{"compound": "CuRu2Y3", "space_group": "P4/mmm, #123", "method": "DFT (r2SCAN)", "Bader volume averaged over Y sites [Å³]": 15.1, "Bader volume averaged over Ru sites [Å³]": 25.7, "Bader volume averaged over Cu sites [Å³]": 23.4}
{"compound": "Cl6KNa2Ru", "space_group": "R3, #146", "method": "r²SCAN+rVV10 shifted to the HSE06 gap", "refractive index for 589 nm light polarised normal to the c axis": 1.81, "refractive index n in the crystallographic c direction at λ = 589 nm": 1.87}